Calculated properties

| compound | space group | system | theory | remark | result |
|---|---|---|---|---|---|
| tin niobium sulfide SnNb3S6 | No. 193 | structure optimized with r2SCAN | PBEsol + Boltzmann transport with a constant mean free path | the same calculation in r2SCAN missed its lab check; so anisotropic that a polycrystal's value can lie far from the mean | single-band carrier concentration at 295 K from the absolute value of the mean RH 0.418 ×10²² cm⁻³; Hall mobility per nanometre of carrier mean free path (T = 295 K) 4.01 cm²/(V s) |
| clean (111) surface of rhodium | - | surface Rh atom (bonded to 9 Rh, and to Co of the adsorbate; level with the adsorbate-free surface's top heavy atom) beside reacted Co(CO)3(NO) (split into C2CoNO3 (on Rh) and CO (on Rh)), surface concentration Γ = 1.01 nm⁻² | r2SCAN ΔSCF on r2SCAN+rVV10 geometries | its lab check passed, but had no case like this; other products may be lower | Rh 3d5/2 core-electron binding energy (CEBE) from EF on a scale anchored to one measured line 306.85 eV; rhodium 3d5/2 core-electron binding energy shift (ΔCEBE) from the same level in the substrate -0.37 eV; initial-state term of ΔEB(Rh 3d5/2) relative to the substrate line -0.41 eV; ΔBE_final(Rh 3d5/2) vs. substrate peak 0.04 eV |
| a-Al2O3 with a surface OH coverage of 7.2 per nm² | - | reaction [C6H13S]* + MoCl5 → Cl* + [C6H13S]MoCl4 at a full inhibitor layer of hexanethiol (bound by HexSH + OH* → C6H13S* + H2O; 4.5 per nm²), less one molecule per cell,, supercell area of 1.11 nm² | rev-vdW-DF2//r2SCAN+rVV10 | not checked against measurements; in the adsorbed product the ligand only bridges to the surface; one patch of a glass that a learned potential made; the slab has a lower form | reaction energy from the separated reactants to the adsorbed products -1.45 eV |
| bare (10-10) surface of wurtzite ZnO | - | reaction Zn* + 2 Hdmae(g) → Zn vacancy holding 2 H + Zn(dmae)2(g) (dmae = 2-dimethylaminoethoxide) at a top Zn atom (originally bonded to 3 O), cell area 1.34 nm² | HSE06-D3(BJ)//r2SCAN+rVV10 | r2SCAN+rVV10 missed its lab check on which materials etch | overall ΔE per removed atom -0.05 eV |
| amorphous SiBCN with 8 at.% H (Si28B24N54C8H10 model) | - | one N2 molecule, at the diffusion bottleneck of one model cell, within a ring of 8 silicon, 3 boron and 11 nitrogen atoms, centred 1.91 Å from the nearest atom of the undistorted glass, with a closest contact of 2.21 Å between N and H | PBE0-D3(BJ) on r2SCAN+rVV10 geometries | not checked against measurements; the glass is a bond-switching model; for the intact gas, which may also react with the glass | Ea for permeation (highest transition state on the easiest route through the glass vs. the free gas) 1.13 eV |
| amorphous H12Si108 (a-Si:H, 10 at.% H) | - | reaction Si-H + HF → Si-F + H2 of one molecule with one Si-H bond, at one 1.49 Å bond picked for a low transition state, with the attacked Si bonded to H at 1.49, H at 1.49, Si at 2.30 and Si at 2.30 Å, and the leaving H to Si at 1.49 Å, the 1st of 2 such | r2SCAN+rVV10 | a learned potential made the glass; other bonds change too; some cells of the glass have a lower form; the highest of 2 saddles | change in zero-point energy from the isolated gas molecule and empty glass to the transition state -0.02 eV |
| wz-CoO(0001) with 5.7 bridging OH nm⁻², as a model of the native oxide on cobalt | - | reaction H2 → H* + H*, supercell area of 1.40 nm² | optB88-vdW//r2SCAN+rVV10 | r2SCAN+rVV10 missed its lab check on barriers; this method nearly closes the oxide's gap | activation barrier from the adsorbed state 0.35 eV; transition-state energy referenced to the reactants at infinite separation 0.27 eV |
| amorphous HfO2 with 6.7 OH per nm² | - | reaction O-H* + HfCp(NMe2)3 → O-Hf(C5H5)(NMe2)2* + HNMe2 (HfCp(NMe2)3 = (cyclopentadienyl)tris(dimethylamido)hafnium) at a full inhibitor layer of hexafluoroacetylacetone (enol) (bound by Hhfac + OH* → C5HO2F6* + H2O; 2.5 per nm²), less one molecule per cell,, 1.19 nm² cell | HSE06-D3(BJ)//r2SCAN+rVV10 | not checked against measurements; one patch of a glass that a learned potential made; the reference layer relaxed to a lower form | reaction energy from the separated reactants to the adsorbed products -0.92 eV; reaction energy including product desorption, relative to the separated reactants -0.26 eV |
| pyrrole adsorbed on dried amorphous SiO2, with strained, exposed Si and 1.4 free OH per nm² | - | molecular adsorption, coverage 0.69 nm⁻² | r2SCAN+rVV10 | one small patch, and a learned potential made the glass; the surface is metastable, as it has a lower form | adsorbate charge state from Bader charge analysis (net charge, electron gain negative) 0.14 e; ΔE_vac on adsorption -0.94 eV |
| Li2ZnGe | P63/mmc | r2SCAN structure | HSE06 + Boltzmann transport with a constant relaxation time | the same calculation in r2SCAN missed its lab check on Hall coefficients for a constant mean free path; so anisotropic that a polycrystal's value can lie far from the mean | ordinary low-field Hall coefficient RH for B ∥ a at 295 K (negative for electrons) -37.3 ×10⁻¹⁰ m³/C; ordinary weak-field Hall coefficient at 295 K with the field along the c axis (negative for electron-like carriers) 9.11 ×10⁻¹⁰ m³/C; low-field ordinary Hall constant at 295 K, averaged over field directions (positive if hole-like) -21.8 ×10⁻¹⁰ m³/C |
| otherwise hydrogen-terminated Si(110) surface | - | band of the symmetric N-H stretch of NH2 bonded to Si (one mode per cell) at the reacting site after the step NH3(g) → NH2* + H* (at two bonded surface atoms (bare Si and bare Si)), simulation cell of 1.3 nm² | GGA-PBEsol | the product may have lower forms | mean bond distance of the stretching bonds 1.023 Å |
| LuI(g) + e⁻ → Lu(g) + I⁻(g) | - | - | ωB97M-V//ωB97X-D3(BJ) | not checked against measurements; an atom's spin-orbit lowering may be too small | thermochemical threshold at 0 K 1.01 eV |
| amorphous indium gallium zinc oxide with an atomic ratio of In:Ga:Zn = 1:2:1 | - | In atom (neighbours O at 2.07, 2.08, 2.28 and 2.40 Å; H at 1.81 Å; nearest metal Ga at 3.05 Å; 1.81 Å from the defect) at an O vacancy holding one H (charge +1; as H on metal; the missing O was bonded to 3 In and 1 Ga; nearest metals In at 1.9 Å, In at 2.5 Å, In at 2.6 Å, Ga at 2.7 Å and Zn at 3.0 Å) | r2SCAN ΔSCF | not checked against measurements; a learned potential made the glass; includes a lasting rearrangement of the glass; without the cell's charged background, about 0.2 eV higher per unit of positive charge | In 3d chemical shift in binding energy, referenced to the average of all In sites in the defect-free film 0.24 eV |
| substitutional C at the Mo site 0.6 Å below the Si-terminated Mo3Si(110) surface | - | C shifts off the site during geometry optimization | RPBE on rescaled rev-vdW-DF2 geometries | the same calculation in rev-vdW-DF2 missed its lab check on pure metals | E_sub (C from CH4(g) − 2 H2(g), Mo to Mo(s)) 4.34 eV; energy of segregation from the corresponding site 4.1 Å deep to this site (negative if favorable) -0.13 eV |
| gaseous InF3(NHMe2) | - | name: (dimethylamine)trifluoroindium | binary-encounter-Bethe (BEB) theory on Hartree-Fock orbitals with an ωB97M-V threshold | not checked against measurements | k_ion (Maxwellian electrons, kBT = 2 eV) 5.6e-17 m³/s; k_ion (Maxwellian electrons, kBT = 3 eV) 7.7e-16 m³/s; k_ion (Maxwellian electrons, kBT = 5 eV) 7.8e-15 m³/s; k_ion (Maxwellian electrons, kBT = 10 eV) 5.9e-14 m³/s |
| amorphous InGaZnO4 of low density (5.24 g/cm³) | - | Ga atom (neighbours O at 1.85, 1.87, 1.96 and 2.11 Å; H at 1.61 Å; nearest metal Ga at 2.72 Å; 1.61 Å from the defect) at interstitial H (charge -1; as H on metal; nearest metals Ga at 1.6 Å, Ga at 1.8 Å, Ga at 2.6 Å, Zn at 2.7 Å and Zn at 3.4 Å) | HSE06 on r2SCAN geometries | such values missed their lab check; a learned potential made the glass; usually not the lowest form at this charge | C_Q (e²qQ/h) of ⁷¹Ga -23.1 MHz; electric field gradient asymmetry parameter 0.22 |
| GaN with SiO2 films on its polar faces | - | Ga atom (bonded to 4 N at 1.94 to 1.97 Å; 3.4 Å from the defect's centre; 3.9 Å into the GaN from the interface at the N face (000-1) of GaN) at interstitial H (charge +1; 5.2 Å into the GaN from the interface at the N face (000-1) of GaN) in a stack | r2SCAN ΔSCF on HSE06 geometries | atoms' shifts narrowly missed their lab check; one small model of the interface | Ga 2p CLS vs. the same atom with the defect absent 0.30 eV |
| loss of O⁻ from WO2Br on gas-phase electron attachment to leave neutral WOBr | - | - | CCSD(T)//ωB97X-D3(BJ) | not checked against measurements; some of this molecule's thresholds have a large triples correction | thermochemical threshold at 0 K 5.72 eV |
| free-standing (0001) film of 6 cation layers cut from hexagonal (P-3m1) La2O3 | - | indices in the a, b, c = 3.9, 3.9, 6.1 Å setting, adsorbate-free | r2SCAN on r2SCAN+rVV10 geometries | not checked against measurements | specific surface energy (mean of both faces) 0.79 J/m^2; energy relative to the bulk hexagonal (P-3m1) phase 220.1 meV per cation; absolute electrostatic potential energy difference between the vacuum regions on either side of the slab 0.00 eV |
| the gas-phase reaction Mo(NtBu)2Et2 → Mo(NtBu)2Et + Et | - | - | r2SCAN-D4//PBE0-D3(BJ) | - | BDE at 298 K 246.9 kJ mol⁻¹ |
| the aqueous cleavage of the Si-Si bond of Si(SiH3)(SnH3)(OH)-SiH3 (a cluster model of SiGeSn) by HF2⁻ | - | 3 further explicit waters, etchant at 1 mol/L, associative path | ωB97M-V/SMD//B3LYP-D4 | this method missed its lab check | relative Gibbs energy of the pre-reactive complex (25 °C, separated reactants as zero) 18.4 kJ mol⁻¹; Gibbs free energy of the first transition state (Si-F bond formation) relative to the separated reactants at 25 °C 52.4 kJ mol⁻¹; Gibbs free energy of the intermediate (adduct) relative to the separated reactants at 25 °C 21.9 kJ mol⁻¹; Gibbs free energy of TS2 (Si–Si cleavage with 2 H transfers) relative to the separated reactants at 25 °C 84.8 kJ mol⁻¹; Gibbs free energy of the product complex relative to the separated reactants at 25 °C -89.6 kJ mol⁻¹ |
| [Ge(C3H3O4)(OH)3(H2O)](aq) + C3H4O4 ⇌ [Ge(C3H2O4)2(H2O)2](aq) + 2 H2O | - | ligand, in any protonation state: malonate | ωB97M-V/SMD//B3LYP-D4 with 12 explicit outer waters | not checked against measurements, and ωB97M-V/SMD's mean absolute error on binding constants is 1.8 log units | log Keq at 25 °C 5.4; standard Gibbs free energy of reaction at 25 °C -30.6 kJ mol⁻¹ |
| bare, flat (310) face of bcc molybdenum | - | primitive surface unit cell | r²SCAN | not checked against measurements | interband share of electron reflection 0.42 |
| bare tungsten(110) | - | reaction HfCl4 → HfCl3* + Cl* at a full inhibitor layer of benzotriazole (bound by benzotriazole → C6H5N3*; 2.0 per nm²), less one molecule per cell,, 1.48 nm² supercell, gas pressure 10 Pa | transition-state theory on r2SCAN+rVV10 | not checked against measurements; with estimated vibrations | Arrhenius activation energy of the reaction from the adsorbed state at 250 °C 0.50 eV; log10 of the pre-exponential factor for the reaction from the adsorbed state in s⁻¹ at 250 °C 13.1; lg(k/s⁻¹) for the reaction starting from the adsorbed state, 250 °C 8.3; common logarithm of the rate coefficient for the reverse process (per second) at 250 °C 12.1; log10 of the forward rate per site in s⁻¹ at 250 °C, ignoring the reverse reaction 4.1 |